DFT results

C$_3$H$_{12}$N$_{12}$O$_2$ (P$\bar{1}$, #2) by r²SCAN+rVV10 => distance between the nearest hydrogen and nitrogen atoms 1.02 Å, distance between the nearest carbon and hydrogen atoms 1.09 Å, distance between the nearest oxygen and nitrogen atoms 1.25 Å, N–N nearest-neighbor distance 1.30 Å, distance between the nearest carbon and nitrogen atoms 1.33 Å
MgSc$_2$Zr$_2$ (P$\bar{3}$m1, #164) by r²SCAN => distance between the nearest scandium and zirconium atoms 3.18 Å, Zr–Zr nearest-neighbor distance 3.18 Å, Mg–Mg nearest-neighbor distance 3.26 Å
GdZn$_2$ (Imma, #74) by r²SCAN => Zn–Zn nearest-neighbor distance 2.57 Å, distance between the nearest gadolinium and zinc atoms 3.06 Å
Cl$_6$CrLiNa (P312, #149) by r²SCAN+U => distance between the nearest chromium and chlorine atoms 2.33 Å, distance between the nearest lithium and chlorine atoms 2.51 Å, distance between the nearest sodium and chlorine atoms 2.77 Å
Ag3PuF8 (C2/m) by r²SCAN => distance between the nearest plutonium and fluorine atoms 2.22 Å, distance between the nearest silver and fluorine atoms 2.26 Å
O$_3$SrZr (R$\bar{3}$c, #167) by r²SCAN => distance between the nearest zirconium and oxygen atoms 2.10 Å, distance between the nearest strontium and oxygen atoms 2.52 Å
CuIn$_2$LiTe$_4$ (I$\bar{4}$, #82) by r²SCAN+rVV10 => distance between the nearest copper and tellurium atoms 2.58 Å, distance between the nearest lithium and tellurium atoms 2.71 Å, distance between the nearest indium and tellurium atoms 2.80 Å
AlIn$_2$Sc$_9$ (P4/mmm, #123) by r²SCAN => distance between the nearest scandium and aluminum atoms 3.14 Å, Sc–Sc nearest-neighbor distance 3.14 Å, distance between the nearest scandium and indium atoms 3.18 Å
At$_5$Tl (Cm, #8) by r²SCAN+rVV10 => At–At nearest-neighbor distance 3.03 Å, distance between the nearest thallium and astatine atoms 3.46 Å
Na5SrNbP4 (Cc) by r²SCAN => distance between the nearest niobium and phosphorus atoms 2.38 Å, distance between the nearest sodium and phosphorus atoms 2.85 Å, distance between the nearest strontium and phosphorus atoms 3.02 Å
ZrNb3Rh6 (P21/m) by r²SCAN => distance between the nearest niobium and rhodium atoms 2.66 Å, Rh–Rh nearest-neighbor distance 2.69 Å, distance between the nearest zirconium and rhodium atoms 2.73 Å
BaMg$_2$ (P6$_3$/mmc, #194) by r²SCAN => Mg–Mg nearest-neighbor distance 3.20 Å, distance between the nearest barium and magnesium atoms 3.80 Å
Ni$_3$P$_3$Sr (Pm$\bar{3}$n, #223) by r²SCAN => distance between the nearest nickel and phosphorus atoms 2.18 Å, distance between the nearest strontium and nickel atoms 3.45 Å
LiO$_4$Ru (Cmcm, #63) by r²SCAN => distance between the nearest ruthenium and oxygen atoms 1.71 Å, distance between the nearest lithium and oxygen atoms 2.07 Å
FeSe$_3$V (P1, #1) by r²SCAN+rVV10 => distance between the nearest iron and selenium atoms 2.34 Å, distance between the nearest vanadium and selenium atoms 2.47 Å
Au$_2$CuPt (P4/mmm, #123) by r²SCAN => distance between the nearest copper and gold atoms 2.80 Å, distance between the nearest platinum and gold atoms 2.80 Å
Ta4Nb5Rh2 (C2/m) by r²SCAN => distance between the nearest tantalum and rhodium atoms 2.76 Å, Nb–Nb nearest-neighbor distance 2.78 Å, distance between the nearest tantalum and niobium atoms 2.81 Å
Al$_3$Ga$_2$RuSc$_3$ (P$\bar{6}$2m, #189) by r²SCAN => distance between the nearest gallium and aluminum atoms 2.60 Å, distance between the nearest ruthenium and aluminum atoms 2.60 Å, distance between the nearest scandium and ruthenium atoms 2.78 Å
AgInSr$_4$ (P2$_1$/m, #11) by r²SCAN => distance between the nearest strontium and silver atoms 3.18 Å, distance between the nearest strontium and indium atoms 3.32 Å
B$_5$CoO$_{10}$Yb (P2$_1$/c, #14) by r²SCAN+U => distance between the nearest boron and oxygen atoms 1.34 Å, distance between the nearest cobalt and oxygen atoms 2.04 Å, distance between the nearest ytterbium and oxygen atoms 2.22 Å
CsF$_6$MgPu (Imma, #74) by r²SCAN+U => distance between the nearest magnesium and fluorine atoms 1.98 Å, distance between the nearest plutonium and fluorine atoms 2.30 Å, distance between the nearest cesium and fluorine atoms 3.05 Å
MgS$_4$Y$_2$ (Pnma, #62) by r²SCAN => distance between the nearest magnesium and sulfur atoms 2.39 Å, distance between the nearest yttrium and sulfur atoms 2.70 Å
Cs$_3$Ge$_2$O$_7$Tl (C2/c, #15) by r²SCAN => distance between the nearest germanium and oxygen atoms 1.71 Å, distance between the nearest thallium and oxygen atoms 2.13 Å, distance between the nearest cesium and oxygen atoms 2.96 Å
AuFe$_2$Y$_5$ (I4/mcm, #140) by r²SCAN => Fe–Fe nearest-neighbor distance 2.25 Å, distance between the nearest yttrium and iron atoms 2.99 Å, distance between the nearest yttrium and gold atoms 3.13 Å
CrMg$_{30}$O$_{32}$Sn (P4/mmm, #123) by r²SCAN+U => distance between the nearest chromium and oxygen atoms 1.96 Å, distance between the nearest magnesium and oxygen atoms 1.96 Å, distance between the nearest tin and oxygen atoms 2.28 Å
PdRhZnZr (I$\bar{4}$m2, #119) by r²SCAN => distance between the nearest rhodium and zinc atoms 2.76 Å, distance between the nearest zirconium and palladium atoms 2.76 Å, distance between the nearest zirconium and rhodium atoms 2.76 Å
Ba$_5$S$_6$Sr (C2/m, #12) by r²SCAN+rVV10 => distance between the nearest strontium and sulfur atoms 3.09 Å, distance between the nearest barium and sulfur atoms 3.16 Å
Sc4Ni2IrCu (R-3m) by r²SCAN => distance between the nearest scandium and nickel atoms 2.73 Å, distance between the nearest scandium and iridium atoms 2.75 Å, distance between the nearest scandium and copper atoms 2.77 Å
EuGe$_2$MgNi$_2$ (P$\bar{3}$m1, #164) by r²SCAN => distance between the nearest nickel and germanium atoms 2.45 Å, distance between the nearest magnesium and nickel atoms 2.58 Å, distance between the nearest europium and germanium atoms 3.13 Å
CTe$_2$Y$_3$ (C2/c, #15) by r²SCAN+rVV10 => distance between the nearest yttrium and carbon atoms 2.48 Å, distance between the nearest yttrium and tellurium atoms 3.04 Å
BiTeZr$_2$ (P2$_1$/c, #14) by r²SCAN+rVV10 => distance between the nearest zirconium and tellurium atoms 2.87 Å, distance between the nearest zirconium and bismuth atoms 2.92 Å
TcCl2F5 (P-1) by r²SCAN+rVV10 => distance between the nearest technetium and fluorine atoms 1.84 Å, Cl–Cl nearest-neighbor distance 1.98 Å